Task: estimate the DFT-r2SCAN result for rhombohedral La2NCl (space group R-3m).
Answer: mean Bader basin volume (La) 23.1 Å³, mean Bader basin volume (N) 15.4 Å³ and mean Bader basin volume (Cl) 26.5 Å³

Q: What does DFT-r2SCAN give for orthorhombic scandium zirconium antimonide (ScZr2Sb) (space group Cmcm)?
A: The mean Bader basin volume (Sc) is 13.6 Å³, the mean Bader basin volume (Zr) is 21.1 Å³ and the mean Bader basin volume (Sb) is 38.2 Å³.

Q: What does DFT-r2SCAN give for tetragonal intermetallic MnPd3Ga2 (space group P4/mmm)?
A: The mean Bader basin volume (Mn) is 11.9 Å³, the mean Bader basin volume (Pd) is 17.4 Å³ and the mean Bader basin volume (Ga) is 11.9 Å³.

Task: estimate the DFT-r2SCAN result for Co5Ir (space group Pmmn).
Answer: mean Bader basin volume (Co) 10.6 Å³ and mean Bader basin volume (Ir) 16.9 Å³

Task: estimate the DFT-r2SCAN result for SrCaSn2O6 (space group Pmc21).
Answer: mean Bader basin volume (Sr) 15.6 Å³, mean Bader basin volume (Ca) 11.9 Å³, mean Bader basin volume (Sn) 9.7 Å³ and mean Bader basin volume (O) 13.6 Å³

Task: estimate the DFT-r2SCAN result for monoclinic yttrium scandium hafnium nitride (YSc3Hf2N6) (space group C2/m).
Answer: mean Bader basin volume (Y) 11.9 Å³, mean Bader basin volume (Sc) 9.0 Å³, mean Bader basin volume (Hf) 11.0 Å³ and mean Bader basin volume (N) 13.7 Å³

Q: What does DFT-r2SCAN give for monoclinic KHoP4O12 (space group C2/c)?
A: The mean Bader basin volume (K) is 20.5 Å³, the mean Bader basin volume (Ho) is 12.5 Å³, the mean Bader basin volume (P) is 2.8 Å³ and the mean Bader basin volume (O) is 15.7 Å³.

Task: estimate the DFT-r2SCAN result for tetragonal intermetallic Nb8Au (space group I4/mmm).
Answer: mean Bader basin volume (Nb) 17.3 Å³ and mean Bader basin volume (Au) 22.8 Å³

Task: estimate the DFT-r2SCAN result for GdS2 (space group P21/c).
Answer: mean Bader basin volume (Gd) 16.0 Å³ and mean Bader basin volume (S) 23.1 Å³

Task: estimate the DFT-r2SCAN result for monoclinic intermetallic Ca4Au5Zn2 (space group P2/m).
Answer: mean Bader basin volume (Ca) 13.9 Å³, mean Bader basin volume (Au) 30.3 Å³ and mean Bader basin volume (Zn) 21.7 Å³

Q: What does DFT-r2SCAN give for trigonal silver magnesium rhodium fluoride (AgMgRhF6) (space group P-31c)?
A: The mean Bader basin volume (Ag) is 20.1 Å³, the mean Bader basin volume (Mg) is 4.5 Å³, the mean Bader basin volume (Rh) is 12.2 Å³ and the mean Bader basin volume (F) is 14.5 Å³.

Q: What does DFT-r2SCAN give for monoclinic intermetallic Ho4Ni11In20 (space group C2/m)?
A: The mean Bader basin volume (Ho) is 17.1 Å³, the mean Bader basin volume (Ni) is 15.7 Å³ and the mean Bader basin volume (In) is 20.7 Å³.